AgBiS2 (P4mm)
functional: DFT (r2SCAN)
density: 6.775 g/cm³
mean distance to the nearest neighbour: 2.542 Å
lattice constant a: 3.965 Å
lattice constant c: 5.938 Å
mean distance from the Bi site to its first shell of neighbours: 2.488 Å
experiment: AgBiS2 (matildite, P-3m1): density = 6.99 g/cm³ (calculated from cell, X-ray)

LaOs2Hg2C (P4/mmm, #123)
functional: DFT (r2SCAN)
density: 14.11 g/cm³
mean distance to the nearest neighbour: 2.473 Å
lattice constant a: 4.150 Å
lattice constant c: 6.372 Å
mean distance from the Hg site to its 5 nearest neighbours: 2.756 Å